Computed values

compound	system	theory	remark	C_Q(²³Na) [MHz]	Voronoi spin population of the atom [electrons]
low quartz (O2Si)	Al-for-Si substitution neighboring a Na interstitial defect, charge -1, spin 1/2, about C1 symmetry, nucleus: Na with 6 O at 2.19 to 2.43 Å, part of the defect, 2.7 Å from the atom with the most spin	r2SCAN on HSE06 geometries	this charge is never the stable one	-3.95	0.004